Computed values

Experiment gives the (110) surface of InSb (F-43m) an electron affinity of 4.59 eV (single crystal, (110) face, photoelectric threshold minus gap). Within WC, InSb-I(1 1 0) (14.1 Å thick film) is found to have an E$_{vac}$ − E$_{CBM}$ of 4.17 eV.

Within PET-MAD-S 1.6 (machine-learned potential), the (110) surface of Hf3TiC4 [P4/mmm] (11.4 Å film) is found to have a γ$_{surf}$ of 1.80 J m⁻².

Within r2SCAN, the neutral magnesium vacancy in ordered Mg$_{0.75}$Zn$_{0.25}$O [Pm$\bar{3}$m] (32 atoms/cell) (remark: doubtful: the moment doesn't fit the electron count, so bands are partly filled on this k-mesh) is found to have a total spin magnetic moment of the cell of 1.338 μ_B and a maximum site-projected spin moment of 0.096 μ_B.

A neutral Ga-on-Sb antisite in CuAu-ordered Ga2AsSb [P-4m2] (under +2.4% of biaxial strain in the (001) plane, 32-atom cell) was studied in PBEsol (remark: doubtful: the moment doesn't fit the electron count, so bands are partly filled on this k-mesh), where its total spin magnetic moment of the cell equals 0.752 μ_B and its maximum site-projected spin moment equals 0.046 μ_B.

The neutral strontium vacancy in ordered Sr$_{0.5}$Ca$_{0.5}$Br$_{2}$ [R$\bar{3}$m] (24-site supercell, all Δμ = 0 relative to the elemental phases) was studied in PBE, where its ΔE$_{f}$ equals 7.96 eV.

Within PBEsol, clausthalite (PbSe) is found to have a highest Γ-point phonon frequency of the simulation cell of 89.65 cm-1.

Within r2SCAN, NiAs-type CrTe(10$\bar{1}$0) (14.0 Å thick film) is found to have a total magnetic moment per atom of 1.99 Bohr magnetons per atom.

NiPdSi$_{2}$(0 1 0) [P2$_{1}$/m] (10.2 Å thick film) was studied in PBEsol, where its γ$_{surf}$ equals 1.82 J m⁻².